Within rev-vdW-DF2, a sheet of rhombohedral Tl2O in R-3m (1L) is found to have an electron effective mass m* of 0.11 m0.